DFT results

* α-cristobalite SiO2(101) with 4.9 single silanols per nm², band of the bend of OH bonded to Si (mixed with the Si-O stretch of OH bonded to Si; motion of the slab's own bonds; 2 modes per cell) at the reacting site before the step O-H* + MoCl5 → O-MoCl4* + HCl, 1.6 nm² cell: r2SCAN+rVV10 (remark: such values missed their lab check in r2SCAN+rVV10) mean harmonic wavenumber weighted by IR intensity 984 1/cm